Q: What does SCAN give for Al2NiCo (Fm-3m, No. 225) (lattice fixed to that of NiAgAl2)?
A: The DOS within ~0.2 eV of EF is 0.256 states/eV per atom, the mean Fermi velocity ⟨vF⟩ is 8.016 10⁵ m/s, the spin polarization near the Fermi level is 19.33 % and the maximum local spin moment is 1.417 μB.

Q: What does r2SCAN meta-GGA give for Ga4Zr3 (Immm, No. 71)?
A: The DOS within ~0.2 eV of EF is 0.415 states/eV per atom.

Task: estimate the optB86b-vdW result for TiSnS2Se2 (Cm).
Answer: DOS within ~0.2 eV of EF 0.251 states/eV per atom

Task: estimate the PBEsol+SOC result for Pt2Nb3 (P63/mmc, No. 194) (lattice fixed to that of Mo3Pt2).
Answer: DOS within ~0.2 eV of EF 0.838 states/eV per atom

Task: estimate the r2SCAN meta-GGA result for LaCdIn (P63mc).
Answer: DOS within ~0.2 eV of EF 0.133 states/eV per atom

Task: estimate the MS1 result for GaW2C (P63/mmc, No. 194) (lattice fixed to that of Cr2GaC).
Answer: DOS within ~0.2 eV of EF 0.444 states/eV per atom

Task: estimate the HSE06 hybrid DFT result for MnFePt3Ni3 (C2/m).
Answer: DOS within ~0.2 eV of EF 0.261 states/eV per atom, spin polarization near the Fermi level -20.06 %, Voigt–Reuss–Hill shear modulus 64.44 GPa, modulus of elasticity (Hill average) 171.3 GPa, maximum local spin moment 4.257 μB and VRH Poisson's ratio 0.329

Task: estimate the optB86b-vdW result for ZnAuLaCa (F-43m, No. 216).
Answer: DOS within ~0.2 eV of EF 0.706 states/eV per atom and mean Fermi velocity ⟨vF⟩ 4.175 10⁵ m/s

Q: What does DFT (PBEsol) give for Au2SrBa3O (C2/m, No. 12) (+0.5% uniaxial deformation along [010]) (remark: doubtful: it relaxed to a cell whose proportions differ from the given one's by over 8%)?
A: The DOS within ~0.2 eV of EF is 0.744 states/eV per atom, the strain energy is 0.002 meV per atom and the axial stress under uniaxial loading (tensile positive) is 0.153 GPa.

Q: What does DFT-LDA give for VW3 (Immm)?
A: The DOS within ~0.2 eV of EF is 0.410 states/eV per atom and the mean Fermi velocity ⟨vF⟩ is 7.109 10⁵ m/s.

Task: estimate the DFT (PBEsol) result for UCoGa5 (P4/mmm) (+2% uniaxial strain along [001]).
Answer: DOS within ~0.2 eV of EF 0.708 states/eV per atom, strain energy 3.788 meV per atom and axial stress under uniaxial loading (tensile positive) 3.481 GPa

Q: What does r2SCAN meta-GGA give for DyCsO2 (R-3m, No. 166) (lattice fixed to that of RbDyO2) (remark: doubtful: the average over energy may be far from the value at the Fermi level itself, and can even change the other way)?
A: The DOS within ~0.2 eV of EF is 1.078 states/eV per atom.

Task: estimate the HSE12s+SOC result for In7Te (Fm-3m, No. 225) (-0.8% uniaxial deformation along [111]) (remark: doubtful).
Answer: DOS within ~0.2 eV of EF 0.406 states/eV per atom

Q: What does OFR2 give for SnGePb4 (Cm, No. 8)?
A: The DOS within ~0.2 eV of EF is 0.223 states/eV per atom.

Task: estimate the LAK result for AlCuTi4 (P4/mmm, No. 123) (biaxial ε∥ = +1.5%, (110) plane).
Answer: DOS within ~0.2 eV of EF 0.783 states/eV per atom

Task: estimate the v2-sregTM result for ZnInPO (Pmc21).
Answer: DOS within ~0.2 eV of EF 0.059 states/eV per atom

Task: estimate the optB88-vdW result for VW2Se6 (C2/m, No. 12).
Answer: DOS within ~0.2 eV of EF 0.491 states/eV per atom, spin polarization near the Fermi level 47.58 % and maximum local spin moment 0.947 μB

Task: estimate the vdW-DF2 result for Pd3Mg (P63/mmc, No. 194).
Answer: DOS within ~0.2 eV of EF 0.921 states/eV per atom

Q: What does r2SCAN meta-GGA give for GaSb (P2/m, No. 10) (lattice fixed to that of GaBi)?
A: The DOS within ~0.2 eV of EF is 0.467 states/eV per atom and the mean Fermi velocity ⟨vF⟩ is 9.727 10⁵ m/s.

Q: What does DFT-LDA give for AuSrAs (P-6m2, No. 187) (biaxial ε∥ = +1.6%, (0001) plane)?
A: The DOS within ~0.2 eV of EF is 0.039 states/eV per atom, the strain energy is 7.386 meV per atom and the mean in-plane stress σ∥ (positive = tensile) is 3.191 GPa.

Task: estimate the DFT (PBEsol) result for SbAlPAs (I41md, No. 109).
Answer: DOS within ~0.2 eV of EF 0.328 states/eV per atom

Q: What does HSE06 hybrid DFT give for CuPt5P (P4/mmm, No. 123) (biaxial ε∥ = +1.5%, (001) plane)?
A: The DOS within ~0.2 eV of EF is 0.545 states/eV per atom.

Q: What does AM05 give for Cu5Ag2 (I4/mmm, No. 139) (initially I4/mmm)?
A: The DOS within ~0.2 eV of EF is 0.296 states/eV per atom.

Q: What does r2SCAN+rVV10 give for HfMo5 (Cmmm) (on the lattice of TiMo5)?
A: The DOS within ~0.2 eV of EF is 0.427 states/eV per atom.

Q: What does WC give for ZnPt3V2 (P4/mmm, No. 123) (biaxial ε∥ = -0.8%, (110) plane)?
A: The DOS within ~0.2 eV of EF is 0.612 states/eV per atom.

Measurements on unstrained Fe0.5Ni0.5 (alloy, Fm-3m) find an ordered moment of 2.6 μB (for Fe, neutron diffraction and magnetometry).
Q: What does SCAN+rVV10 give for L10 NiFe (P4/mmm) (+1.12% shear strain between [001] and [100])?
A: The DOS within ~0.2 eV of EF is 0.574 states/eV per atom, the mean Fermi velocity ⟨vF⟩ is 5.491 10⁵ m/s, the spin polarization near the Fermi level is -54.08 %, the maximum local spin moment is 2.864 μB, the strain energy is 0.408 meV per atom and the shear stress is 1.430 GPa.

Task: estimate the DFT-LDA result for Pb2Cd2Sb3P (C2, No. 5).
Answer: DOS within ~0.2 eV of EF 0.097 states/eV per atom

Q: What does BEEF-vdW give for NbCoCu4 (F-43m) (-3% biaxial strain in the (001) plane) (remark: doubtful: the average over energy may be far from the value at the Fermi level itself, and can even change the other way)?
A: The DOS within ~0.2 eV of EF is 0.392 states/eV per atom.

Q: What does DFT-LDA give for MnFeCo2Ni4 (Pmm2) (-1.5% biaxial strain in the (001) plane)?
A: The DOS within ~0.2 eV of EF is 1.119 states/eV per atom, the spin polarization near the Fermi level is -12.75 % and the maximum local spin moment is 3.028 μB.

Task: estimate the r2SCAN meta-GGA result for TaMoTiC3 (P3m1, No. 156) (pressurized to 4 GPa).
Answer: DOS within ~0.2 eV of EF 0.380 states/eV per atom

Q: What does DFT-LDA give for MoBaH6 (R-3m, No. 166)?
A: The DOS within ~0.2 eV of EF is 0.270 states/eV per atom, the spin polarization near the Fermi level is -50.63 % and the maximum local spin moment is 1.616 μB.

Q: What does PBEsol+D3(BJ) give for CaLaIn4 (F-43m)?
A: The DOS within ~0.2 eV of EF is 0.696 states/eV per atom.